Al3ScO6 (#146)
functional: r2SCAN meta-GGA
elastic shear modulus: 127 GPa
elastic modulus: 322 GPa

Ba4Sb2Se (I-42d)
functional: r²SCAN+rVV10
elastic shear modulus: 18 GPa
elastic modulus: 46 GPa

AlGa2Ru4Cr (#166)
functional: r2SCAN meta-GGA
elastic shear modulus: 108 GPa
elastic modulus: 278 GPa

AlV2Ti (#216)
functional: DFT (PBEsol)
elastic shear modulus: 34.4 GPa
elastic modulus: 96 GPa